beta-zirconium nitride bromide / optB86b-vdW / computed band gap: 1.43 eV
PbGe$_{2}$I$_{6}$ (space group R$\bar{3}$m, #166) / DD-RSH-CAM with spin-orbit coupling / computed excess of the least direct gap over the band gap by DD-RSH-CAM: 0.00 eV
zirconium digermanide (space group Cmcm, #63), (021) surface plane / r²SCAN (remark: on (021), next to Ge and Zr) / barrier to splitting adsorbed H2 in r2SCAN: 0.45 eV / barrier to splitting gaseous H2 in r2SCAN: 0.342 eV / energy of H2's fragments side by side in r2SCAN: -0.21 eV / transition-state energy for splitting H2 in r2SCAN: 0.34 eV
YBi$_{7}$Ti$_{16}$O$_{44}$ (space group P1, #1) / r2SCANh / volume: 12.1 Å³/atom
Pd$_{2}$Ag (space group I4/mmm, #139), (102) surface plane / r²SCAN / surface energy: 1.43 J/m2
WMnB$_{2}$ (space group Amm2, #38) / r²SCAN / net magnetic moment: 0.00 μB/atom
alpha-gallium oxide hydroxide (space group Pnma, #62) / r²SCAN / shear modulus: 83 GPa / Young's modulus: 207 GPa
BaI2·2H2O (space group C2/c) / HSE06 / formation energy: -1.40 eV/atom; vs experiment: formation enthalpy = -1218 kJ/mol for BaI2(H2O)2, or -1.403 eV/atom (monoclinic, 298 K)